DFT results

OsGe<sub>2</sub> [C2/m, no. 12] by DFT (r2SCAN) → theoretical density 11.83 g cm⁻³, formation energy with respect to competing phases -11 meV per atom, cohesive energy 5.35 eV per atom, density of states at the Fermi level 0.09 per eV per atom; vs experiment: density = 11.9 g/cm³ (monoclinic, X-ray density)
HfMn<sub>4</sub>Ni<sub>15</sub> [P4/mmm, no. 123] by DFT (r2SCAN) → theoretical density 9.25 g cm⁻³, formation energy with respect to competing phases 19 meV per atom, cohesive energy 4.70 eV per atom, density of states at the Fermi level 0.41 per eV per atom
infinite-layer SrFeO2 [P4/mmm] by DFT (r2SCAN) → theoretical density 5.30 g cm⁻³, formation energy with respect to competing phases 69 meV per atom, cohesive energy 5.27 eV per atom
CuSbSe [Pnma, no. 62] by optB86b-vdW → theoretical density 5.86 g cm⁻³, formation energy with respect to competing phases 56 meV per atom
CaCuF4 [I4/mcm] by r²SCAN+U+rVV10 → theoretical density 4.05 g cm⁻³, formation energy with respect to competing phases -13 meV per atom
Ti<sub>3</sub>Se [I-4, no. 82] by DFT (r2SCAN) → theoretical density 5.69 g cm⁻³, formation energy with respect to competing phases -1 meV per atom, cohesive energy 4.85 eV per atom, density of states at the Fermi level 0.77 per eV per atom
Li2Cr4Si4O13 [P-1] by r²SCAN+U → theoretical density 3.44 g cm⁻³, formation energy with respect to competing phases 81 meV per atom
C<sub>14</sub>S<sub>4</sub>F<sub>8</sub> [P2<sub>1</sub>/c, no. 14] by r²SCAN+D4 → theoretical density 2.10 g cm⁻³, formation energy with respect to competing phases 339 meV per atom